Relaxed structures from a DFT study of interstitial H at the (-111) twin boundary in monoclinic HfO2

They can include metastable forms and reference structures, such as a clean host or a free molecule. Learned potentials proposed many of the starting structures, and made any amorphous part.

A periodic cell (HHf120O240, charge +1), relaxed in r2SCAN:
361
Lattice="10.2331 -6.5272 0 9.9524 6.5272 0 3.0351 1.2752 31.4417" pbc="T T T"
O 6.107 -0.478 0.114
O 12.836 -0.478 0.114
O 9.331 6.049 0.114
O 7.745 -3.92 0.342
O 4.242 2.607 0.342
O 10.969 2.607 0.342
O 4 -1.763 0.542
O 10.729 -1.763 0.543
O 17.457 -1.763 0.542
Hf 4.174 0.398 0.6
Hf 10.902 0.398 0.6
Hf 17.63 0.399 0.6
Hf 6.007 -2.57 0.811
Hf 12.735 -2.57 0.812
Hf 9.231 3.957 0.811
Hf 9.524 -3.259 1.209
Hf 6.02 3.269 1.21
Hf 12.748 3.268 1.21
O 11.446 -4.129 1.309
Hf 0.995 0.356 1.324
Hf 7.723 0.356 1.324
Hf 14.452 0.356 1.324
O 7.941 2.398 1.308
O 14.67 2.398 1.309
O 7.938 -1.804 1.655
O 14.667 -1.805 1.655
O 11.162 4.723 1.655
O 9.245 -5.278 1.907
O 5.74 1.249 1.907
O 12.468 1.25 1.907
O 2.959 0.436 2.223
O 9.687 0.436 2.223
O 16.416 0.436 2.223
O 5.736 -2.12 2.868
O 12.464 -2.12 2.868
O 8.96 4.407 2.868
O 9.685 -2.952 3.251
O 6.181 3.575 3.251
O 12.909 3.575 3.251
O 0.762 0.146 3.494
O 7.491 0.146 3.494
O 14.219 0.146 3.494
Hf 7.674 -2.04 3.779
Hf 14.402 -2.04 3.779
Hf 10.898 4.487 3.779
O 7.515 -4.079 3.902
O 4.01 2.448 3.903
O 10.738 2.448 3.903
Hf 9.464 -4.998 4.051
Hf 5.959 1.529 4.052
Hf 12.687 1.529 4.051
Hf 2.718 0.888 4.221
Hf 9.446 0.888 4.221
Hf 16.175 0.888 4.221
O 4.663 0.001 4.397
O 11.391 0.001 4.397
O 18.12 0.001 4.397
Hf 4.478 -2.032 4.476
Hf 11.206 -2.032 4.476
Hf 7.702 4.495 4.476
O 11.437 -4.223 4.789
O 7.933 2.304 4.79
O 14.661 2.304 4.789
O 9.214 -1.138 4.99
O 15.943 -1.138 4.99
O 12.438 5.389 4.99
O 6.402 -1.929 5.373
O 13.13 -1.929 5.373
O 9.626 4.598 5.373
O 9.26 -4.543 6.044
O 5.756 1.983 6.045
O 12.484 1.984 6.044
O 2.952 1.165 6.413
O 9.68 1.165 6.414
O 16.408 1.166 6.413
O 10.96 -2.258 6.628
O 7.456 4.269 6.628
O 14.184 4.269 6.628
Hf 11.201 -4.45 6.932
Hf 7.696 2.077 6.934
Hf 14.425 2.077 6.932
O 7.505 0.042 7.055
O 14.234 0.042 7.055
O 10.729 6.569 7.055
Hf 2.724 -0.851 7.179
Hf 9.452 -0.851 7.179
Hf 16.181 -0.851 7.178
Hf 6.207 -1.512 7.372
Hf 12.937 -1.512 7.371
Hf 9.432 5.016 7.372
O 8.154 -2.403 7.509
O 14.883 -2.404 7.508
O 11.378 4.124 7.508
Hf 4.461 2.088 7.622
Hf 11.189 2.089 7.621
Hf 17.917 2.089 7.621
O 4.7 -0.104 7.933
O 11.428 -0.105 7.932
O 18.156 -0.104 7.932
O 12.708 -3.526 8.15
O 9.203 3.002 8.151
O 15.931 3.002 8.151
O 9.905 -4.346 8.517
O 6.401 2.181 8.52
O 13.129 2.182 8.516
O 2.531 -0.435 9.187
O 9.258 -0.435 9.188
O 15.988 -0.436 9.188
O 6.445 -1.222 9.574
O 13.175 -1.225 9.573
O 9.668 5.304 9.573
O 4.222 1.861 9.772
O 10.95 1.862 9.771
O 17.678 1.862 9.771
Hf 4.455 -0.328 10.079
Hf 11.184 -0.331 10.073
Hf 17.912 -0.331 10.077
O 10.996 -2.362 10.167
O 7.492 4.164 10.171
O 14.22 4.166 10.168
Hf 12.943 -3.251 10.332
Hf 9.438 3.277 10.332
Hf 16.166 3.277 10.332
Hf 9.701 -3.89 10.5
Hf 6.198 2.633 10.504
Hf 12.925 2.638 10.499
O 11.648 -4.808 10.66
O 8.146 1.717 10.662
O 14.873 1.718 10.661
Hf 7.984 -0.322 10.773
Hf 14.719 -0.323 10.773
Hf 11.211 6.206 10.772
O 8.167 -2.508 11.07
O 14.9 -2.511 11.071
O 11.39 4.018 11.069
O 5.974 0.592 11.313
O 12.704 0.591 11.302
O 19.43 0.592 11.306
O 3.195 -0.239 11.693
O 9.927 -0.242 11.693
O 16.655 -0.241 11.695
O 12.701 -2.801 12.339
O 9.195 3.726 12.343
O 15.924 3.725 12.341
O 9.917 -3.612 12.655
O 6.422 2.912 12.665
O 13.142 2.919 12.655
O 7.722 -0.554 12.903
O 14.452 -0.557 12.903
O 10.943 5.97 12.903
Hf 7.935 -2.719 13.233
Hf 14.666 -2.719 13.232
Hf 11.161 3.81 13.231
Hf 12.865 0.893 13.33
Hf 19.592 0.894 13.337
O 4.216 1.769 13.256
O 10.943 1.768 13.251
O 17.669 1.767 13.257
Hf 6.139 0.896 13.354
Hf 2.922 0.211 13.74
Hf 9.653 0.202 13.728
Hf 16.378 0.209 13.744
Hf 11.483 -2.761 13.953
O 4.928 -0.598 14.014
O 11.661 -0.597 14.015
O 18.388 -0.599 14.025
Hf 7.984 3.766 13.959
Hf 14.708 3.77 13.957
O 11.408 -4.971 14.224
O 7.92 1.547 14.246
O 14.627 1.556 14.226
O 9.552 -1.876 14.441
O 12.772 4.652 14.446
O 16.279 -1.882 14.453
O 6.666 -2.495 14.808
O 13.395 -2.503 14.805
O 9.892 4.025 14.811
O 3.069 1.051 15.609
O 9.831 1.064 15.603
O 16.52 1.06 15.609
O 5.844 2.044 15.832
O 19.278 2.082 15.845
O 12.549 2.082 15.85
O 11.432 -3.117 16.152
O 7.934 3.402 16.171
O 14.655 3.412 16.159
O 8.02 -0.805 16.284
O 14.725 -0.811 16.299
O 11.229 5.708 16.306
Hf 11.359 -5.264 16.437
Hf 7.87 1.257 16.449
Hf 14.579 1.26 16.435
Hf 9.476 -2.312 16.596
Hf 16.208 -2.312 16.595
Hf 12.701 4.225 16.594
Hf 6.179 -1.714 16.799
Hf 12.905 -1.728 16.793
Hf 9.384 4.827 16.793
O 4.197 -0.854 16.996
O 10.926 -0.856 17.002
O 17.64 -0.85 16.991
Hf 4.394 1.208 17.08
Hf 11.114 1.211 17.059
Hf 17.84 1.224 17.085
O 14.36 -3.139 17.381
O 10.819 3.386 17.423
O 17.562 3.405 17.398
O 6.321 0.328 17.645
O 19.753 0.341 17.636
O 13.005 0.335 17.665
O 12.592 -5.165 18.035
O 15.81 1.35 18.033
O 9.189 1.312 18.061
O 9.808 -2.863 18.577
O 6.328 3.638 18.57
O 13.005 3.708 18.585
O 12.637 -2.063 18.939
O 9.09 4.554 18.945
O 15.822 4.501 18.954
O 4.579 1.416 19.254
O 18.024 1.437 19.258
Hf 14.609 -2.961 19.518
Hf 7.847 -2.918 19.531
O 11.408 1.491 19.517
Hf 11.031 3.761 19.497
O 8.043 -0.874 19.604
O 14.826 -0.902 19.592
O 11.273 5.718 19.598
Hf 12.914 -0.113 19.778
Hf 6.072 -0.009 19.779
Hf 19.525 0.05 19.783
Hf 2.614 0.725 19.982
Hf 9.277 0.67 20.013
Hf 16.071 0.701 19.975
O 14.096 1.535 20.149
Hf 11.077 -2.93 20.186
O 7.363 1.55 20.163
O 20.822 1.574 20.181
Hf 7.583 3.604 20.196
Hf 14.3 3.584 20.181
H 11.761 1.857 20.374
O 10.862 -0.758 20.475
O 17.575 -0.742 20.506
O 14.056 5.772 20.503
O 13.077 -3.811 20.743
O 9.544 2.742 20.711
O 16.282 2.711 20.736
O 9.143 -2.987 21.095
O 15.886 -3.007 21.094
O 12.337 3.469 21.07
O 6.299 -0.477 21.761
O 13.048 -0.502 21.765
O 19.762 -0.476 21.755
O 9.103 0.386 22.14
O 15.828 0.386 22.137
O 12.325 6.918 22.138
O 11.321 -2.717 22.347
O 14.521 3.8 22.331
O 7.817 3.811 22.356
Hf 11.095 -0.544 22.658
Hf 17.817 -0.53 22.665
O 4.551 1.511 22.734
O 11.286 1.51 22.685
O 18.006 1.513 22.726
Hf 14.31 6 22.661
Hf 12.831 -4.122 22.933
Hf 9.327 2.412 22.924
Hf 16.051 2.402 22.927
Hf 9.353 -3.474 23.091
Hf 5.852 3.051 23.096
Hf 12.581 3.053 23.101
O 14.13 -2.581 23.275
O 10.625 3.947 23.26
O 17.345 3.946 23.266
Hf 7.589 -0.541 23.36
Hf 14.335 -0.54 23.368
Hf 10.817 5.994 23.354
O 7.36 1.647 23.65
O 14.085 1.648 23.652
O 20.815 1.651 23.652
O 9.576 -1.453 23.859
O 16.307 -1.453 23.867
O 12.8 5.072 23.859
O 5.645 -0.599 24.24
O 12.374 -0.585 24.238
O 19.106 -0.591 24.24
O 13.04 -4.614 24.908
O 9.541 1.915 24.896
O 16.263 1.911 24.904
O 5.618 2.744 25.264
O 12.341 2.743 25.255
O 19.071 2.745 25.261
O 7.832 -0.324 25.498
O 14.561 -0.324 25.503
O 11.058 6.205 25.498
O 11.317 -2.627 25.82
Hf 7.599 1.86 25.822
Hf 14.327 1.861 25.827
Hf 21.054 1.862 25.826
O 7.814 3.898 25.823
O 14.538 3.899 25.822
Hf 9.357 -1.764 26.042
Hf 16.088 -1.765 26.047
Hf 12.581 4.765 26.043
Hf 12.593 -1.083 26.235
Hf 19.324 -1.082 26.235
Hf 15.818 5.444 26.237
O 10.623 -0.204 26.414
O 17.353 -0.204 26.416
O 13.847 6.323 26.416
Hf 4.103 1.845 26.48
Hf 10.831 1.843 26.477
Hf 17.56 1.844 26.478
O 14.112 -2.497 26.746
O 10.608 4.03 26.744
O 17.335 4.03 26.745
O 6.076 0.949 27.046
O 12.802 0.952 27.046
O 19.532 0.95 27.047
O 12.376 -4.724 27.427
O 8.874 1.799 27.422
O 15.601 1.803 27.426
O 9.609 -2.44 27.967
O 16.338 -2.441 27.97
O 12.833 4.087 27.967
O 12.385 -1.4 28.362
O 8.881 5.126 28.363
O 15.609 5.125 28.363
O 4.344 2.05 28.608
O 11.072 2.05 28.606
O 17.801 2.05 28.607
Hf 14.299 -2.292 28.911
Hf 10.795 4.235 28.91
Hf 17.524 4.235 28.91
O 7.778 -0.225 28.987
O 14.506 -0.224 28.988
O 11.002 6.303 28.987
Hf 5.787 0.639 29.196
Hf 12.515 0.64 29.196
Hf 19.244 0.639 29.196
Hf 9.214 1.225 29.404
Hf 15.943 1.225 29.405
Hf 22.671 1.225 29.405
Hf 10.838 -2.338 29.57
Hf 17.567 -2.338 29.571
Hf 14.062 4.189 29.57
O 10.686 -0.265 29.719
O 17.415 -0.265 29.719
O 13.91 6.262 29.719
O 7.262 2.032 29.85
O 13.991 2.032 29.851
O 20.719 2.032 29.851
O 12.863 -3.134 30.169
O 9.359 3.39 30.167
O 16.087 3.39 30.168
O 8.892 -2.134 30.39
O 15.62 -2.134 30.391
O 12.115 4.392 30.39
O 5.299 1.42 31.197
O 12.027 1.42 31.197
O 18.756 1.42 31.197

A periodic cell (HHf120O240, charge +1), relaxed in r2SCAN:
361
Lattice="10.2331 -6.5272 0 9.9524 6.5272 0 3.0351 1.2752 31.4417" pbc="T T T"
O 1.642 0.706 0.062
O 8.37 0.706 0.062
O 15.099 0.707 0.062
O 10.011 -2.735 0.289
O 6.506 3.792 0.289
O 13.236 3.792 0.289
Hf 9.94 -4.943 0.544
O 6.261 -0.578 0.489
O 12.989 -0.578 0.488
Hf 6.435 1.584 0.544
Hf 13.165 1.584 0.544
O 9.485 5.949 0.488
Hf 8.268 -1.386 0.754
Hf 14.997 -1.385 0.753
Hf 11.492 5.142 0.754
Hf 5.057 -2.072 1.158
Hf 11.786 -2.073 1.155
Hf 8.281 4.454 1.155
O 6.977 -2.943 1.258
O 13.706 -2.943 1.257
Hf 3.257 1.541 1.268
Hf 9.985 1.541 1.267
Hf 16.714 1.541 1.268
O 10.202 3.584 1.258
O 3.468 -0.62 1.605
O 10.196 -0.62 1.603
O 16.925 -0.62 1.603
O 11.504 -4.092 1.856
O 7.999 2.435 1.856
O 14.728 2.435 1.857
O 8.723 -4.908 2.172
O 5.219 1.619 2.171
O 11.947 1.619 2.171
O 7.991 -0.934 2.817
O 14.72 -0.933 2.816
O 11.215 5.594 2.817
O 5.211 -1.766 3.201
O 11.94 -1.766 3.199
O 8.435 4.761 3.199
O 3.018 1.331 3.442
O 9.747 1.331 3.441
O 16.476 1.331 3.442
Hf 3.199 -0.855 3.726
Hf 9.926 -0.855 3.724
Hf 16.657 -0.855 3.724
O 9.768 -2.895 3.85
O 6.263 3.633 3.849
O 12.992 3.633 3.85
Hf 11.718 -3.813 3.996
Hf 8.213 2.714 3.995
Hf 14.942 2.714 3.997
Hf 8.476 -4.454 4.166
Hf 4.971 2.073 4.166
Hf 11.7 2.074 4.164
O 10.422 -5.34 4.349
O 6.917 1.187 4.349
Hf 6.731 -0.847 4.423
Hf 13.461 -0.847 4.419
O 13.645 1.187 4.35
Hf 9.956 5.681 4.421
O 6.959 -3.039 4.739
O 13.688 -3.039 4.738
O 10.184 3.488 4.737
O 4.737 0.048 4.942
O 11.466 0.048 4.939
O 18.195 0.047 4.94
O 8.654 -0.748 5.322
O 15.384 -0.748 5.321
O 11.878 5.778 5.324
O 11.509 -3.354 5.993
O 8.004 3.173 5.991
O 14.731 3.173 5.994
O 8.704 -4.176 6.363
O 5.197 2.353 6.363
O 11.927 2.353 6.363
O 6.479 -1.072 6.578
O 13.209 -1.073 6.575
O 9.705 5.455 6.577
Hf 6.718 -3.265 6.88
Hf 13.447 -3.264 6.879
Hf 9.945 3.262 6.876
O 3.02 1.228 6.999
O 9.751 1.227 6.999
O 16.481 1.227 7.001
Hf 4.966 0.336 7.129
Hf 11.699 0.334 7.12
Hf 18.43 0.335 7.127
Hf 1.724 -0.325 7.319
Hf 8.454 -0.326 7.317
Hf 15.183 -0.325 7.313
O 3.671 -1.217 7.465
O 10.401 -1.217 7.461
O 17.131 -1.216 7.465
Hf 10.212 -3.254 7.565
Hf 6.706 3.275 7.564
Hf 13.435 3.275 7.569
O 10.451 -5.446 7.885
O 6.937 1.08 7.882
O 13.672 1.081 7.881
O 8.223 -2.341 8.099
O 14.952 -2.336 8.099
O 11.446 4.189 8.104
O 12.151 -3.166 8.47
O 8.648 3.357 8.463
O 15.375 3.36 8.471
O 4.756 0.762 9.141
O 11.502 0.76 9.133
O 18.232 0.765 9.136
O 1.956 -0.032 9.527
O 8.686 -0.04 9.516
O 15.415 -0.034 9.521
O 9.966 -3.482 9.719
O 6.464 3.051 9.718
O 13.191 3.057 9.722
Hf 6.684 0.854 10.016
Hf 13.424 0.853 10.024
Hf 20.167 0.866 10.034
O 6.504 -1.176 10.108
O 13.235 -1.177 10.116
O 9.731 5.354 10.107
Hf 8.455 -2.065 10.272
Hf 15.183 -2.062 10.276
Hf 11.675 4.467 10.281
Hf 11.937 -2.718 10.449
Hf 8.44 3.823 10.435
Hf 15.157 3.83 10.45
O 13.892 -3.614 10.623
O 10.388 2.905 10.621
O 17.112 2.906 10.626
Hf 3.479 0.877 10.738
Hf 10.232 0.859 10.711
Hf 16.949 0.864 10.702
O 10.41 -1.324 11.011
O 17.147 -1.319 11.017
O 13.618 5.217 11.034
O 8.214 1.768 11.241
O 11.714 -4.741 11.279
O 14.932 1.788 11.253
O 5.427 0.941 11.64
O 12.171 0.937 11.646
O 18.893 0.926 11.646
O 8.206 -1.599 12.278
O 14.954 -1.577 12.278
O 11.413 4.944 12.298
O 12.162 -2.404 12.617
O 8.66 4.079 12.592
O 15.373 4.114 12.604
O 9.97 0.629 12.847
O 16.665 0.641 12.841
O 3.215 0.659 12.892
O 9.946 -3.569 13.16
Hf 10.166 -1.527 13.172
Hf 16.912 -1.53 13.173
O 6.47 2.961 13.191
O 13.162 2.973 13.198
Hf 13.395 5.022 13.191
Hf 8.379 2.06 13.261
Hf 15.086 2.107 13.285
Hf 11.942 -4.336 13.386
Hf 18.53 1.455 13.626
Hf 5.178 1.405 13.671
Hf 11.9 1.391 13.692
Hf 6.997 -1.554 13.898
Hf 13.745 -1.544 13.898
O 7.179 0.59 13.944
Hf 10.205 4.832 13.902
O 13.896 0.61 13.979
O 20.597 0.591 14.03
O 13.792 -3.704 14.09
O 16.884 2.754 14.142
O 10.155 2.729 14.169
O 5.073 -0.686 14.39
O 11.792 -0.71 14.422
O 18.541 -0.688 14.357
O 8.908 -1.3 14.741
O 15.635 -1.317 14.763
O 12.115 5.231 14.754
H 20.414 0.66 14.998
O 11.631 -3.747 15.474
O 18.793 2.225 15.518
O 5.347 2.209 15.56
O 12.065 2.227 15.564
O 8.082 3.282 15.8
O 14.825 3.254 15.761
O 6.978 -1.949 16.098
O 13.606 -1.943 16.096
O 10.201 4.569 16.11
O 3.558 0.348 16.24
O 17.005 0.347 16.226
O 10.265 0.39 16.226
Hf 13.656 -4.119 16.353
Hf 16.863 2.429 16.376
Hf 10.12 2.455 16.412
Hf 18.46 -1.161 16.526
Hf 5.04 -1.134 16.553
Hf 11.784 -0.968 16.595
Hf 8.449 -0.545 16.75
Hf 15.181 -0.54 16.762
O 19.983 0.335 16.751
Hf 11.705 5.978 16.78
O 6.478 0.316 16.938
Hf 10.188 -4.134 17.004
O 13.195 0.368 17.019
Hf 13.402 2.438 17.04
Hf 6.657 2.387 17.052
O 9.965 -1.976 17.26
O 16.604 -1.952 17.34
O 13.133 4.57 17.35
O 12.096 -4.996 17.611
O 8.572 1.508 17.572
O 15.313 1.51 17.561
O 18.121 2.498 17.946
O 4.632 2.523 17.974
O 11.362 2.552 17.982
O 12.104 -1.693 18.516
O 15.326 4.838 18.521
O 8.597 4.891 18.499
O 8.189 -0.87 18.864
O 14.889 -0.837 18.892
O 11.38 5.696 18.889
O 10.358 -3.927 19.177
O 6.863 2.607 19.198
O 13.589 2.607 19.2
Hf 10.155 -1.755 19.46
Hf 16.865 -1.73 19.478
O 3.615 0.311 19.538
O 10.352 0.309 19.499
O 17.066 0.315 19.532
Hf 13.37 4.793 19.494
Hf 11.884 -5.326 19.731
Hf 8.385 1.184 19.718
Hf 15.103 1.191 19.723
Hf 4.887 1.871 19.919
Hf 11.616 1.872 19.921
Hf 18.344 1.871 19.917
O 13.16 -3.785 20.126
Hf 6.654 -1.754 20.133
Hf 13.377 -1.75 20.139
O 9.647 2.741 20.096
O 16.387 2.74 20.088
Hf 9.867 4.779 20.134
O 6.415 0.425 20.43
O 13.131 0.431 20.444
O 19.863 0.437 20.443
O 8.628 -2.637 20.671
O 15.353 -2.629 20.675
O 11.843 3.898 20.676
O 11.427 -1.812 21.03
O 7.931 4.713 21.029
O 14.666 4.71 21.04
O 8.596 0.702 21.695
O 15.317 0.715 21.7
O 11.814 7.228 21.709
O 4.663 1.564 22.076
O 11.383 1.571 22.072
O 18.113 1.569 22.075
O 6.883 -1.54 22.288
O 13.604 -1.538 22.29
O 10.1 4.989 22.287
Hf 6.647 0.647 22.598
Hf 13.371 0.653 22.602
Hf 20.102 0.65 22.604
O 10.342 -3.834 22.672
O 6.837 2.691 22.673
O 13.561 2.694 22.677
Hf 8.389 -2.944 22.869
Hf 15.116 -2.945 22.869
Hf 11.61 3.586 22.872
Hf 11.638 -2.292 23.032
Hf 8.133 4.235 23.032
Hf 14.865 4.234 23.039
O 9.684 -1.399 23.206
O 16.411 -1.398 23.199
O 12.908 5.129 23.208
Hf 3.151 0.643 23.299
Hf 9.879 0.643 23.297
Hf 16.607 0.644 23.297
O 13.146 -3.697 23.593
O 9.64 2.831 23.594
O 16.369 2.83 23.595
O 5.135 -0.274 23.805
O 11.86 -0.27 23.804
O 18.588 -0.273 23.805
O 7.931 0.584 24.178
O 14.659 0.583 24.181
O 21.387 0.586 24.185
O 15.32 -3.424 24.849
O 18.544 3.1 24.849
O 11.814 3.101 24.851
O 11.399 -2.6 25.203
O 7.893 3.928 25.204
O 14.623 3.927 25.207
O 3.386 0.86 25.443
O 10.112 0.861 25.441
O 16.841 0.86 25.441
Hf 13.38 -3.483 25.765
O 6.865 -1.446 25.771
O 13.593 -1.445 25.771
Hf 9.874 3.044 25.766
Hf 16.604 3.043 25.766
O 10.088 5.082 25.771
Hf 11.635 -0.58 25.984
Hf 18.363 -0.58 25.984
Hf 14.859 5.947 25.985
Hf 8.143 0.101 26.174
Hf 14.871 0.101 26.175
Hf 11.367 6.628 26.176
Hf 9.885 -3.499 26.421
O 6.174 0.981 26.355
O 12.901 0.981 26.356
O 19.63 0.98 26.358
Hf 6.38 3.029 26.421
Hf 13.108 3.028 26.422
O 9.658 -1.313 26.689
O 16.387 -1.312 26.689
O 12.882 5.215 26.69
O 11.856 -4.394 26.992
O 8.351 2.134 26.991
O 15.08 2.133 26.992
O 14.651 -3.544 27.37
O 11.146 2.983 27.371
O 17.876 2.983 27.37
O 11.88 -1.252 27.914
O 18.608 -1.252 27.914
O 15.105 5.275 27.914
O 7.928 -0.217 28.307
O 14.656 -0.217 28.308
O 11.152 6.31 28.309
O 10.122 -3.293 28.551
O 6.617 3.235 28.552
O 13.345 3.235 28.552
Hf 9.841 -1.108 28.852
Hf 16.569 -1.108 28.852
O 3.32 0.96 28.936
O 10.048 0.96 28.936
O 16.777 0.96 28.936
Hf 13.065 5.419 28.853
Hf 8.057 1.823 29.136
Hf 14.786 1.822 29.137
Hf 21.514 1.823 29.137
Hf 4.755 2.412 29.347
Hf 11.484 2.411 29.347
Hf 18.213 2.412 29.347
Hf 13.108 -1.152 29.513
Hf 9.603 5.375 29.514
Hf 16.332 5.375 29.513
O 6.228 0.921 29.666
O 12.956 0.921 29.666
O 19.684 0.921 29.667
O 13.034 -3.311 29.798
O 9.529 3.217 29.798
O 16.258 3.216 29.798
O 8.404 -1.955 30.11
O 15.132 -1.953 30.112
O 11.628 4.574 30.113
O 11.158 -0.949 30.337
O 17.887 -0.949 30.337
O 14.383 5.578 30.338
O 7.562 2.607 31.145
O 14.291 2.607 31.145
O 21.019 2.608 31.145
